Calculated properties

[r2SCAN on HSE06 geometries] rutile (TiO2), Os substituting for Ti, charge 0, spin 1, about D2h symmetry, nucleus: Os with 6 O at 1.95 to 2.01 Å, part of the defect and with the most spin (remark: transition-metal guests' couplings missed their lab check; the orbital term is left out, and may be large; the isotropic part lacks core polarization; in a test radical the isotropic part was over 25% off the all-electron value): dipolar hyperfine coupling constant T of ¹⁸⁹Os (A_∥ = A_iso + 2T) = 32.8 MHz
[DD-PBE0 on HSE06 geometries] tetragonal TiSrO3, Os substituting for Ti, charge +3, spin 1/2, about C1 symmetry, nucleus: Os with 6 O at 1.82 to 1.89 Å, part of the defect and with the most spin (remark: transition-metal guests' couplings missed their lab check; some of the distortion may be the host's own; the orbital term is left out, and may be large; the isotropic part lacks core polarization): dipolar hyperfine coupling constant T of ¹⁸⁹Os (A_∥ = A_iso + 2T) = -74.2 MHz